DFT results

LAK on r2SCAN geometries gives a Zn atom (bonded to 4 O at 1.95 to 2.12 Å) in low-density amorphous InGaZnO$_4$ (4.75 g/cm³) (defect-free, quenched sample 6) (remark: such values missed their lab check; a learned potential made the glass) a ⁶⁷Zn quadrupolar coupling constant C_Q of 26.5 MHz.
HSE06 on r2SCAN geometries predicts that a Zn atom (bonded to 4 O at 1.86 to 2.08 Å) in a-InGaZnO (In:Ga:Zn = 1:1:4) (defect-free, quenched sample 1) (remark: such values missed their lab check; a learned potential made the glass) has a ⁶⁷Zn quadrupolar coupling constant C_Q of -25.9 MHz.
LAK on r2SCAN geometries gives a Zn atom (bonded to 4 O at 1.98 to 2.14 Å) in amorphous In-Ga-Zn oxide (In:Ga:Zn = 3:1:2) (defect-free, quenched sample 3) (remark: such values missed their lab check; a learned potential made the glass) a ⁶⁷Zn quadrupolar coupling constant C_Q of 32.0 MHz.
r2SCAN predicts that a Zn atom (bonded to 4 O at 1.88 to 2.08 Å) (the lower in coupling of 2 such) in a-In-Zn-O (cation ratio In:Zn = 1:5) (defect-free, quenched sample 1) (remark: such values missed their lab check; a learned potential made the glass) has a ⁶⁷Zn quadrupolar coupling constant C_Q of -30.0 MHz and a quadrupolar asymmetry parameter η$_Q$ of 0.83.
r2SCAN gives a Zn atom (bonded to 4 O at 1.83 to 2.30 Å) in a-InGaZnO (In:Ga:Zn = 1:1:2) (defect-free, quenched sample 6) (remark: such values missed their lab check; a learned potential made the glass) a ⁶⁷Zn quadrupolar coupling constant C_Q of 42.0 MHz and a quadrupolar asymmetry parameter η$_Q$ of 0.51.
HSE06 on r2SCAN geometries predicts that a Zn atom (neighbours O at 1.90, 1.93, 2.10 and 2.19 Å; nearest metal Zn at 2.66 Å; 3.9 Å from the defect) at interstitial H (charge +1; as a hydroxyl; nearest metals Zn at 2.5 Å, In at 2.5 Å, Zn at 2.8 Å, In at 2.8 Å and Zn at 2.8 Å) in a-InGaZnO (In:Ga:Zn = 1:3:6) (remark: such values missed their lab check; a learned potential made the glass) has a ⁶⁷Zn quadrupolar coupling constant C_Q of -34.4 MHz and a quadrupolar asymmetry parameter η$_Q$ of 0.41.
LAK on r2SCAN geometries gives a Zn atom (bonded to 4 O at 1.93 to 2.25 Å) in a-InGaZnO (In:Ga:Zn = 5:1:6) (defect-free, quenched sample 2) (remark: such values missed their lab check; a learned potential made the glass) a ⁶⁷Zn quadrupolar coupling constant C_Q of 26.7 MHz.
r2SCAN gives a Zn atom (bonded to 4 O at 1.89 to 2.05 Å) in a-InGaZnO (In:Ga:Zn = 2:1:1) (defect-free, quenched sample 6) (remark: such values missed their lab check; a learned potential made the glass) a ⁶⁷Zn quadrupolar coupling constant C_Q of 28.3 MHz and a quadrupolar asymmetry parameter η$_Q$ of 0.06.
r2SCAN predicts that a Zn atom (bonded to 4 O; 3.62 Å from the defect) at interstitial H (charge +1; as a hydroxyl; nearest metals Zn at 2.5 Å, Zn at 2.5 Å, Zn at 2.6 Å, Zn at 2.6 Å and Zn at 2.6 Å) in a-In-Zn-O (cation ratio In:Zn = 1:3) (remark: such values missed their lab check; a learned potential made the glass; includes a lasting rearrangement of the glass) has a ⁶⁷Zn quadrupolar coupling constant C_Q of -11.0 MHz and a quadrupolar asymmetry parameter η$_Q$ of 0.27.
HSE06 on r2SCAN geometries predicts that a Zn atom (bonded to 4 O; to 5 O without the defect; 2.56 Å from the defect) at an O vacancy (charge 0; the missing O was bonded to 2 In and 2 Zn; nearest metals In at 1.4 Å, Zn at 1.8 Å, Zn at 2.6 Å, In at 2.6 Å and Zn at 3.1 Å) in a-InGaZnO (In:Ga:Zn = 5:1:3) (remark: such values missed their lab check; a learned potential made the glass) has a ⁶⁷Zn quadrupolar coupling constant C_Q of 36.1 MHz.